According to HSE06, Cu6AlO8Cl [R-3m] has a computed band gap of 0.00 eV.
At the HSE06 level, rhombohedral Na$_2$Zn$_3$Cl$_8$ [R-3m] shows a computed band gap of 5.51 eV.
At the r2SCAN level, rhombohedral Sc$_8$As$_3$P$_3$S [R-3m] shows a computed band gap of 0.00 eV.
According to HSE06, orthorhombic YPTe [Pnma] has a computed band gap of 0.46 eV.
According to HSE06, pyrochlore Bi$_2$Rh$_2$O$_7$ has a computed band gap of 0.00 eV.
According to r2SCAN, orthorhombic Ba$_5$PtAu$_2$O [Cmc2$_1$] has a computed band gap of 0.00 eV.
According to r2SCAN, monoclinic Lu$_2$Co$_3$Si$_5$ [C2/c] has a computed band gap of 0.00 eV.
According to r2SCAN+rVV10, cubic KNa$_2$Bi [Fm-3m] has a computed band gap of 0.60 eV.
At the HSE06 level, orthorhombic Ag$_2$AsO$_4$ [Fddd] shows a computed band gap of 0.00 eV.
At the r2SCAN+rVV10 level, RbTl2TaTe4 [I222] shows a computed band gap of 0.00 eV.
At the r2SCAN+U level, rhombohedral LiCr$_2$AsO$_6$ [R3] shows a computed band gap of 2.73 eV.
According to HSE06, triclinic C$_{13}$H$_{13}$ClN$_2$O [P-1] has a computed band gap of 2.64 eV.
According to r2SCAN, tetragonal Ni$_2$PtZn [I4/mmm] has a computed band gap of 0.00 eV.
According to HSE06, Li2NpMo2O10 [P-1] has a computed band gap of 3.85 eV.
According to HSE06, monoclinic Eu(SCN)$_2$ [C2/c] has a computed band gap of 2.91 eV.
According to r2SCAN, Hf2NiSi3 [Fmmm] has a computed band gap of 0.00 eV.